Calculated properties

Formula  Symmetry  Case  Functional  Remark  Result
InGaZnO4 quenched into the amorphous state at 270 K ps⁻¹  -  O atom (bonded to 1 In, 1 Ga and 1 Zn; 2.83 Å from the defect) at an O vacancy (charge +2; the missing O was bonded to 2 In and 1 Zn; nearest metals Zn at 2.0 Å, In at 2.5 Å, In at 2.6 Å, Zn at 2.8 Å and Zn at 3.0 Å)  r²SCAN  such values missed their lab check; a learned potential made the glass; includes a lasting rearrangement of the glass  quadrupole coupling C_Q of ¹⁷O 5.83 MHz; field-gradient asymmetry η 0.28
amorphous SiO2 with 4.1 F per nm²  -  C atom (bonded to H and 2 C; one of 3 alike) of intact adsorbed pyridine, coverage 0.69 per nm²  HSE06 ΔSCF on r2SCAN+rVV10 geometries  its lab check passed, but had no case like this; one small patch, and a learned potential made the glass; the surface is metastable, as it has a lower form  core-level C 1s binding energy (from the vacuum level of the adsorbate-free surface, calibrated to one measured line) 291.69 eV
Si (silicon)  -  F_i–Pt_Si center, charge 0, spin 1/2, about Cs symmetry, nucleus: Si with 4 Si at 2.36 Å, 5.93 Å from the atom with the most spin, mean of 2 alike  HSE  sensitive to the k-mesh; the isotropic part lacks core polarization  isotropic ²⁹Si hyperfine coupling a -29.6 MHz; axial ²⁹Si hyperfine coupling b (A∥ = a + 2b) -4.21 MHz
SiH3I(ads) → SiH2I(ads) + H(ads) on the Mo(111) surface  -  -  r2SCAN+rVV10//rev-vdW-DF2  the same calculation in rev-vdW-DF2 missed its lab check; it probably has a faster way to split; only an estimate, as no saddle converged; a reactant or product has no intact minimum  energy of the transition state relative to the gas-phase reactant -2.47 eV
a free-standing (0001) film of 4 cation layers cut from α (corundum, R-3c) Al2O3  -  indexed on a 4.8 × 4.8 × 13.0 Å cell, bare  LDA on r2SCAN+rVV10 geometries  not checked against measurements  surface energy (mean of both faces) 2.03 J/m2; energy relative to the bulk α (corundum, R-3c) phase 618.8 meV per cation; magnitude of the difference between its faces' vacuum levels 0.00 eV
unsupported 6-cation-layer HfO2 (100) slab cleaved from the centrosymmetric orthorhombic Pbcn phase  -  indexed to lattice parameters 4.9, 5.7 and 5.2 Å, clean slab with relaxed in-plane lattice vectors, areas of the bulk-truncated slab  r2SCAN+rVV10  not checked against measurements; the k-mesh can miss a band edge  ionisation energy (mean of both faces) 7.86 eV; electron affinity (mean of both faces) 3.06 eV; computed band gap (counting any surface states) 4.80 eV
CdTe  F-43m  coherent twin boundary on (111), a rotation twin, under 3% compressive strain along the plane's normal, counting the work against that constant stress  r²SCAN  -  expansion normal to the fault 0.015 Å; step in an electron's potential energy across the fault (going towards the cation face) 0.010 eV
Ta2O5 glass  -  reaction Ta-O + H2O → Ta-OH + H-O of one molecule with one Ta-O bond, attack at the Ta of one TaO6 unit, 2.05 Å bond taken as typical, leaving O shared by 3 Ta at 108° and 124° to this bond  PBE0-D3(BJ) on r2SCAN+rVV10 geometries  barely checked against measurements; a learned potential made the glass; other bonds change too; probably about 0.2 eV too low, to judge by coupled cluster on molecules; the search is unsure in glasses with a metal; the attacked bond doesn't fully break; a higher saddle may lie on the way  transition-state energy (relative to the free gas and the empty glass) 1.20 eV; activation barrier (from the molecule's lowest state beside the bond) 0.86 eV
gas-phase ion-pair formation e⁻ + ZnMe(OCH2CF3) → ZnMe⁺ + OCH2CF3⁻ + e⁻  -  -  r2SCAN-D4//ωB97X-D3(BJ)  not checked against measurements  thermochemical threshold energy at 0 K 8.90 eV
O2 as a molecular interstitial in an amorphous Ga2O3 matrix  -  charge -2, as a peroxide ion, with O bonded to Ga at 1.95 Å, Ga at 1.97 Å, and O bonded to Ga at 1.87 Å, Ga at 1.93 Å  r²SCAN  a learned potential made the glass  O-O bond length 1.448 Å; highest harmonic wavenumber of the defect's atoms, with the host held 943 cm-1; mean Bader charge of that O -0.71 e
the gas-phase reaction HfCpF3 → HfCpF2 + F  -  -  ωB97M(2)//PBE0-D3(BJ)  not checked against measurements  bond dissociation enthalpy at 298 K 646.7 kJ/mol
Hf(NMe2)4 adsorbed on a free monolayer of MoS2  -  molecularly adsorbed at 0.72 per nm²  r2SCAN+rVV10  -  deformation energy of the surface 0.00 eV; deformation energy of the adsorbate 0.43 eV; interaction energy of the deformed adsorbate and surface -1.16 eV; nonlocal dispersion term of the adsorption energy -0.80 eV